According to r2SCAN+D3(BJ), SiSe2 in P-3m1 has an E − E(C2221) of -38.68 meV/atom.